First-principles data

Task: estimate the BLYP result for Sc2GaN3 (space group P-6m2) (remark: doubtful: it includes the strain energy of another functional's geometry).
Answer: formation enthalpy -1.46 eV per atom

Q: What does optB86b-vdW give for Hf5NbCN5 (space group P3m1) (remark: doubtful: it includes the strain energy of another functional's geometry)?
A: The formation enthalpy is -1.72 eV per atom.

Q: What does PBE give for rhodplumsite (Pb₂Rh₃S₂) (remark: doubtful: it includes the strain energy of another functional's geometry)?
A: The formation enthalpy is -0.35 eV per atom.

Q: What does PBEsol give for Hf₃N₈Nb₅ (space group No. 25)?
A: The formation enthalpy is -1.50 eV per atom.

Q: What does rVV10 give for MoTe₄Ti (space group No. 187)?
A: The formation enthalpy is -0.34 eV per atom.

Task: estimate the r²SCAN result for CK₆Se (space group No. 187) (remark: doubtful: it includes the strain energy of another functional's geometry).
Answer: formation enthalpy 0.18 eV per atom

Q: What does MACE-MPA-0 (machine-learned potential) give for TiTaNb2Ru4 (space group Amm2)?
A: The formation enthalpy is -0.38 eV per atom.

Task: estimate the optB88-vdW result for ordered SnS₀.₄Se₁.₆ (space group No. 164).
Answer: formation enthalpy -0.32 eV per atom

Task: estimate the PBEsol result for KOSV (space group No. 25).
Answer: formation enthalpy -1.37 eV per atom

Q: What does PBE give for Co₂Si₂TaTi (space group No. 11)?
A: The formation enthalpy is -0.77 eV per atom.

Task: estimate the PBE result for W2MoC2Si (space group Amm2).
Answer: formation enthalpy -0.03 eV per atom

Q: What does PET-MAD-S 1.6 (machine-learned potential) give for ordered HfS₁.₅Te₀.₂₅Se₀.₂₅ (space group No. 6) (remark: doubtful: it includes the strain energy of another functional's geometry)?
A: The formation enthalpy is -1.68 eV per atom.

Task: estimate the revPBE+D3(BJ) result for Ba₂PSbSe₆ (space group No. 225) (remark: doubtful: it includes the strain energy of another functional's geometry).
Answer: formation enthalpy -0.77 eV per atom

Q: What does PBE give for CoGeW (space group No. 189)?
A: The formation enthalpy is 0.06 eV per atom.

Q: What does r²SCAN give for Si₄TaZr (space group No. 51) (remark: doubtful: it includes the strain energy of another functional's geometry)?
A: The formation enthalpy is -0.43 eV per atom.

Q: What does PBEsol give for ErReNi4 (space group F-43m) (remark: doubtful)?
A: The formation enthalpy is 0.03 eV per atom.

Task: estimate the PBE result for HfMoN2 (space group P-6m2).
Answer: formation enthalpy -0.85 eV per atom

Task: estimate the PBEsol result for Nb2AlN3 (space group C2/m).
Answer: formation enthalpy -1.19 eV per atom

Q: What does PBE give for Si₄Ta₃Zr (space group No. 25)?
A: The formation enthalpy is -0.29 eV per atom.

Task: estimate the PBE result for Cu₂MgO₄Si (space group No. 164).
Answer: formation enthalpy -1.33 eV per atom

Task: estimate the PBEsol result for L12 AuCu₃ (space group No. 221).
Answer: formation enthalpy -0.05 eV per atom
Experimentally, it has a formation enthalpy of -26.8 kJ/mol (L12).

Task: estimate the MACE-MPA-0 (machine-learned potential) result for MgZn3Se4 (space group Pm).
Answer: formation enthalpy -0.85 eV per atom

Q: What does r²SCAN give for AgCuGaPt (space group No. 47) (remark: doubtful: it includes the strain energy of another functional's geometry)?
A: The formation enthalpy is -0.22 eV per atom.

Task: estimate the optB88-vdW result for CoCuTa (space group No. 74) (remark: doubtful: it includes the strain energy of another functional's geometry).
Answer: formation enthalpy -0.01 eV per atom